Calculations on Ni2PtSi4 (R-3m) with Eliashberg theory (on r²SCAN's linear response, with PBEsol's spin-orbit correction) yield a Sommerfeld coefficient γ (r2SCAN, SOC-corrected where applicable) of 6.12 mJ/(mol K²), an anisotropic Eliashberg Tc (r2SCAN, with any spin-orbit correction) of 1.0 K, an electron-phonon mass enhancement parameter λ of 0.47, a superconducting Tc within the isotropic approximation to Eliashberg theory of 0.8 K, a clean-limit London penetration depth (r2SCAN, with any spin-orbit correction) of 38 nm and an intrinsic coherence length ξ0 (r²SCAN, SOC-corrected where applicable) of 998 nm.
Calculations on BaSr4O5 (R-3m) with r2SCAN yield a ρ of 5.25 g cm⁻³, an energy relative to the most stable decomposition products of 14 meV/atom and a cohesive energy per atom of 5.26 eV/atom.